Q: What does transition-state theory on optB88-vdW//r2SCAN+rVV10 give for the reaction C3H9OSi* + H* → C3H10OSi at a full inhibitor layer of (dimethylamino)trimethylsilane (bound by SiMe3(NMe2) + H* → SiC3H9* + C2H7N; 3.1 per nm²) on monoclinic HfO2(-111) hydroxylated to 2.3 OH/nm² at terminal sites and 2.3 OH/nm² at bridging sites (1.31 nm² supercell) (remark: r2SCAN+rVV10 missed its lab check on layers' densities and losses)?
A: The Arrhenius activation energy of desorption of the gaseous product (250 °C) is 1.24 eV and the log10 of the rate constant of desorption of the gaseous product in s⁻¹ (250 °C) is 6.3.